DFT results

crystal & symmetry & functional & result \\
\hline
NiPd2Cu3 intermetallic & P-1 & DFT (r2SCAN) & per-atom electron population of the occupied Ni(3d) states 8.8; mean energy of the filled nickel 3d states measured from the Fermi level -1.64 eV; per-atom electron population of the occupied Pd(4d) states 9.4; mean energy of the filled palladium 4d states measured from the Fermi level -3.00 eV; per-atom electron population of the occupied Cu(3d) states 9.8; mean energy of the filled copper 3d states measured from the Fermi level -2.52 eV \\
CsBiCuF6 (cesium bismuth copper fluoride) & P1 & r²SCAN shifted to the HSE06 gap & n∞ 1.49; clamped-ion dielectric permittivity ε(∞) 2.23; n(589 nm) 1.50; birefringence in the long-wavelength limit 0.043; 589 nm birefringence 0.046; Abbe value 69 \\
Mg6RhPd2 intermetallic & P-3m1 & DFT (r2SCAN) & average Bader charge of Mg 1.46 e; average Bader charge of Rh -2.22 e; average Bader charge of Pd -3.28 e \\
NaRaPS4 & P2_1/m & r²SCAN+rVV10 & energy separation between the two highest valence bands 0.05 eV \\
Mg4In7Bi intermetallic & C2/m & DFT (r2SCAN) & mean atoms-in-molecules (AIM) basin volume for Mg 9.1 Å3; mean atoms-in-molecules (AIM) basin volume for In 31.9 Å3; mean atoms-in-molecules (AIM) basin volume for Bi 39.4 Å3 \\
MnNi4Si & C2/m & DFT (r2SCAN) & dNN(Ni–Si) 2.43 angstrom; dNN(Mn–Ni) 2.46 angstrom \\
Ni4PdPt4 intermetallic & I4/mmm & DFT (r2SCAN) & main component Vzz of the EFG tensor at Pd 2.91 ×10²¹ V/m²; EFG asymmetry (Pd) 0.00; magnitude of the Pd quadrupole coupling constant 46.4 MHz; highest-frequency Pd NQR line 13.9 MHz \\
ordered Hf0.25Zr0.75C & Pm-3m & DFT (r2SCAN) & stiffness matrix element C11 485 GPa; stiffness matrix element C12 109 GPa; stiffness matrix element C44 171 GPa \\